[PBE0@PBE] K4SrSe2F2 [P4/mmm]: theoretical energy band gap = 2.8 eV
[PBE+D3(BJ)] HP3-SiS2: theoretical energy band gap = 2.9 eV
[HSE06@PBE] rhombohedral ordered CdSn0.5Ge0.5O3 [No. 146]: theoretical energy band gap = 2.1 eV
[vdW-DF-cx] orthorhombic In3GaN3As [No. 38]: theoretical energy band gap = 0.0 eV
[r2SCAN meta-GGA] Ga3O4 [Fd-3m]: theoretical energy band gap = 0.0 eV
[DFT (PBE)] rhombohedral La2NP [No. 166], (0001) biaxial strain, ε∥ = -4.5%, ε⊥ = 0: theoretical energy band gap = 0.0 eV
[optB88-vdW] monoclinic Na3Y3Se5S [No. 8]: theoretical energy band gap = 1.9 eV
[DFT (PBEsol)] tetragonal AgCuSn [No. 107], at 4 gigapascals: theoretical energy band gap = 0.0 eV
[GW (G0W0@PBEsol)] CuH [P63mc], -1% biaxial strain in the (10-10) plane: theoretical energy band gap = 1.0 eV
[r2SCAN meta-GGA] ordered Mg0.5Cd0.5Cl2, ultrathin sheet: theoretical energy band gap = 5.0 eV
[DFT-LDA] orthorhombic Y3NbO7 [No. 65]: theoretical energy band gap = 2.7 eV
[PBE0@PBE] rhombohedral GaAsP2S6 [No. 146]: theoretical energy band gap = 2.1 eV
[DFT (PBE)] orthorhombic Sr4In2PN [No. 38], under uniaxial strain of +2% in the [100] direction: theoretical energy band gap = 0.0 eV
[GW (G0W0@PBE)] trigonal LaBiS3 [No. 156], at the lattice parameters of LaYS3: theoretical energy band gap = 2.1 eV
[r²SCAN+rVV10] hexagonal ZrReS2Te2 [No. 187]: theoretical energy band gap = 0.0 eV
[PBE0@PBE] hexagonal WSeTe [No. 187], (0001) biaxial strain, ε∥ = +3%, ε⊥ = 0: theoretical energy band gap = 1.5 eV
[revPBE] orthorhombic ordered Si1.5Ge0.5C [No. 44], under uniaxial strain of -1.6% in the [100] direction: theoretical energy band gap = 0.0 eV
[GFN1-xTB (tight binding)] trigonal ordered Ge0.0625Si0.9375 [No. 156], [0001], [11-20] shear strain component = +3.6%: theoretical energy band gap = 0.2 eV
[DFT (PBE)] hexagonal ordered Ta0.5Nb0.5C [No. 187], P-6m2 ordering, 100% unlike pairs: theoretical energy band gap = 0.0 eV
[SCAN] Tl [Im-3m]: theoretical energy band gap = 0.0 eV; vs experiment: Tl (hexagonal): band gap = 0 eV (metallic, no gap)
[DFT (PBEsol)] monoclinic Ga6S7 [No. 11], at 6 gigapascals: theoretical energy band gap = 0.0 eV
[DFT (PBEsol)] hexagonal Cs6CuAgO2 [No. 187], biaxial ε∥ = -1%, (0001) plane: theoretical energy band gap = 1.5 eV
[TPSS] beta-Hg: theoretical energy band gap = 0.0 eV; vs experiment: band gap = 0 eV (β, a metal, no gap)
[rev-vdW-DF2] CrS2 [Fd-3m], started as Fd-3m: theoretical energy band gap = 0.0 eV
[HSE06@PBE] cubic AlGe2TaO6 [No. 225], at 7.5 gigapascals: theoretical energy band gap = 3.2 eV
[DFT (PBE)] monoclinic MnFe4Co3 [No. 6]: theoretical energy band gap = 0.0 eV
[DFT (PBEsol)] monoclinic ordered In0.5Al0.5N [No. 8], Cm ordering, 54% unlike pairs: theoretical energy band gap = 1.3 eV; vs experiment: In0.5Al0.5N (alloy, wurtzite, P63mc): optical gap = 2.56 eV (film, sputtered on sapphire, degenerate n-type 10^20-10^21 cm-3, Burstein-Moss shifted)
[LAK] CuAl2-type AgIn2, (001) biaxial strain, ε∥ = +1.6%, ε⊥ = 0: theoretical energy band gap = 0.0 eV; vs experiment: unstrained AgIn2 (C16, I4/mcm): band gap = 0 eV (a metal, no gap)
[PBE0@PBE] monoclinic ordered Ga0.5Al0.5As [No. 8], biaxial ε∥ = -1%, (001) plane: theoretical energy band gap = 2.3 eV
[HSE06@PBE] monoclinic ordered Si0.5Sn0.5 [No. 12]: theoretical energy band gap = 0.8 eV
[HSE06 hybrid DFT] trigonal ordered Sn0.125Ge0.75Si0.125 [No. 156], ε = +3% along [0001], all other strain components zero: theoretical energy band gap = 0.0 eV
[DFT (PBE)] ScInGa2O6 [R3]: theoretical energy band gap = 2.9 eV